Simulation summary

rev-vdW-DF2 run on HF adsorbed on the Si-terminated (111) face of C54-type TiSi2 after preadsorption of 15.4 F atoms per nm², 1.36 nm² cell (remark: the surface itself rearranges; the layer rearranges into a lower form than its reference; the layer has a lower arrangement that the search missed; may include a further rebuilding of the surface) finished: F-H bond length of the adsorbed species = 0.94 angstrom
r²SCAN+rVV10//rev-vdW-DF2 run on Br loss from MoBr3* to give MoBr2* and Br* on the Si-terminated (110) facet of Mo3Si already carrying 17.7 Si adatoms per nm², 1.35 nm² cell (remark: this method puts whole depositions too far uphill; the surface itself rearranges; an adsorbed state may be short-lived; the search may have missed a lower arrangement of the layer) finished: reaction energy with each species adsorbed separately = -0.26 eV